When HfZn7 in #225 is calculated with HSE06 hybrid DFT, the computed energy band gap is 0.0 eV. We ran DFT (PBEsol) on ordered Ge2.5Si0.5C2 in #44 and found that its computed energy band gap is 0.0 eV. We ran DFT-LDA on Ca2LaPt2PdGe3 in #38 (in the Ca2LaPt2PdSn3 lattice) and found that its computed energy band gap is 0.0 eV. We ran r2SCAN meta-GGA on CuRh2Te4 in #227 and found that its computed energy band gap is 0.0 eV. We ran M06-SX on Pb3ZnSe2Te2 in R-3m and found that its computed energy band gap is 0.6 eV. When Ga2AlBN4 in #187 is calculated with HSE06 hybrid DFT, the computed energy band gap is 2.3 eV. When GeIBr2 in #12 (under an applied pressure of 3 GPa) is calculated with HSE06+D3, the computed energy band gap is 3.0 eV. We ran BLYP on GaB4As3PSb in #1 (-1% biaxial strain parallel to (100)) and found that its computed energy band gap is 1.2 eV.